Simulation summary

* Sc4CuPd3 (P4/mmm, #123): DFT (LDA) (remark: doubtful: it includes the strain energy of another functional's geometry) formation energy -0.75 eV per atom
* NbVRh4Sn2 (Cmmm): DFT-HSE06 (remark: not the ground state) formation energy -0.76 eV per atom
* Lu6TeS12 (R-3, #148): SevenNet-0 (machine-learned potential) formation energy -1.57 eV per atom
* Ba2Sr2AsBiO (Imm2, #44): SevenNet-l3i5 (machine-learned potential) formation energy -1.52 eV per atom
* In2GaAs3 (I-4m2, #119): DFT (LDA) formation energy -0.23 eV per atom
* GeSi3O8 (Pmmm): MS-B86bl formation energy -2.25 eV per atom
* GdOH (P4/nmm, #129): DFT-r2SCAN formation energy -2.40 eV per atom
* Ca4GeS5 (I4, #79): DFT-PBEsol formation energy -1.82 eV per atom
* Ag2GaBO4 (I-4, #82): SevenNet-0 (machine-learned potential) formation energy -1.34 eV per atom
* ordered InSbSe0.5S0.5Te2 (Cm, #8): r²SCAN+D3(BJ) formation energy -0.37 eV per atom
* ordered Mg0.75Cd0.25S (Cmmm, #65): DFT-r2SCAN formation energy -1.42 eV per atom
* Ir3P3I5Cl (P31m, #157): r²SCAN+D3(BJ) formation energy -0.49 eV per atom
* HgZnSeTe (P3m1): PET-OMat-S (machine-learned potential) formation energy -0.34 eV per atom
* ordered In0.5Al0.5Sn (P4/mmm, #123): DFT-HSE06 (remark: doubtful: it relaxed to a cell whose proportions differ from the given one's by over 8%) formation energy 0.13 eV per atom
* K2Al2SeS3 (P1): PET-MAD-S 1.6 (machine-learned potential) formation energy -1.46 eV per atom
* Al2B (P-3m1, #164): DFT (LDA) formation energy 0.00 eV per atom
* KTlCu2BrCl3 (P1, #1): DFT-PBEsol formation energy -0.92 eV per atom
* BeZn4SeTe4 (R3m): PET-OMAD-S+D3(BJ) (machine-learned potential) formation energy -0.34 eV per atom
* V4MoAl (P4/mmm, #123): LAK (remark: doubtful: it includes the strain energy of another functional's geometry) formation energy -0.13 eV per atom
* Li2PdIn (F-43m, #216): DFT-r2SCAN formation energy -0.52 eV per atom
* AlSn2GeC3N (Pm, #6): PET-OMat-S (machine-learned potential) formation energy 0.25 eV per atom
* ordered Ga0.6Al0.4As0.8Sb0.2 (Cm, #8): DFT-HSE06 formation energy -0.46 eV per atom
* LaIr3B2 (P6/mmm): RPA@r²SCAN (remark: doubtful: it includes the strain energy of another functional's geometry) formation energy -0.62 eV per atom
* ordered Hf1.5Ti0.5CN (Pmm2, #25): BEEF-vdW formation energy -1.37 eV per atom
* ordered AlZr0.5Ti0.5 (P4mm, #99): DFT-r2SCAN formation energy -0.21 eV per atom
* HfIrAu2 (P4/mmm, #123): DFT-r2SCAN formation energy -0.41 eV per atom
* indium orthoniobate (InNbO4) (F-43m, #216): DFT-PBEsol formation energy -2.11 eV per atom
* Ca2HfSe4 (I4/mmm, #139): DFT-HSE06 formation energy -1.61 eV per atom
* Zn6S3Se2Te (P-4m2, #115): DFT-r2SCAN formation energy -0.84 eV per atom
* Al4LaY (F-43m, #216): DFT-r2SCAN formation energy -0.54 eV per atom
* ordered Mg0.125Hg0.875S0.125Se0.875 (P3m1, #156): DFT (LDA) (remark: doubtful: it includes the strain energy of another functional's geometry) formation energy -0.33 eV per atom
* CdTa3B8 (P6/mmm, #191): rev-vdW-DF2 (remark: doubtful: it includes the strain energy of another functional's geometry) formation energy -0.40 eV per atom